Computed values

[rev-vdW-DF2] α-cristobalite SiO2(101) with 4.9 single silanols per nm², band of the bend of OH bonded to Si (mixed with the Si-O stretch of OH bonded to Si; one mode per cell) at the reacting site before the step O-MoCl4* + SiH4 → O-MoHCl3* + SiH3Cl (earlier: MoCl5 binds at O-H and loses Cl as HCl), 1.6 nm² cell (remark: such values missed their lab check in r2SCAN+rVV10): harmonic frequency ω = 877 cm-1
[r2SCAN+rVV10] H-passivated Si(111) surface with one H bonded to each top-layer Si, band of the skeletal bend at Mo bonded to Cl, two O and Si (mixed with the motion of the slab's own bonds; one mode per cell) at the reacting site after the step Si-H* + MoO2Cl2 → Si-MoO2Cl* + HCl, 1.2 nm² supercell (remark: the product may have lower forms; less sure, as it couples to atoms that were held): harmonic frequency ω = 321 cm-1, harmonic frequency of the deuterated isotopologue (D replacing H) = 321 cm-1
[r2SCAN+rVV10] hydroxylated m-HfO2(-111) with 2.3 terminal and 2.3 bridging OH groups per nm², band of the Hf-O stretch of OH bonded to Hf (one mode per cell) at the reacting site before the step O-H* + Si(nPr)Cl3 → O-Si(nPr)Cl2* + HCl, 1.3 nm² supercell (remark: such values missed their lab check in r2SCAN+rVV10; less sure, as it couples to atoms that were held): harmonic frequency ω = 540 cm-1
[DFT-PBEsol] p(2×2)-O on Ru(0001) at a quarter monolayer in hcp hollows, band of the Ru-O stretch of O bonded to three Ru and Ti (the lower in wavenumber of 2 such; 2 modes per cell) at the reacting site after the step Ti(NMe2)4 → Ti(NMe2)3* + NMe2*, 1.0 nm² supercell (remark: such values missed their lab check in r2SCAN+rVV10; the product may have lower forms): mean harmonic wavenumber weighted by IR intensity = 424 cm-1
[r2SCAN+rVV10] β-Si3N4(0001) with NH2 and NH coverages of 6.0 and 6.0 nm⁻², band of the antisymmetric N-H stretch of weakly hydrogen-bonded NH2 bonded to Si (6 modes per cell) at the reacting site before the step N-H* + HfBr4 → N-HfBr3* + HBr, 1.5 nm² supercell (remark: such values missed their lab check in r2SCAN+rVV10): mean harmonic wavenumber weighted by IR intensity = 3600 cm-1, harmonic frequency of the deuterated isotopologue (D replacing H) = 2654 cm-1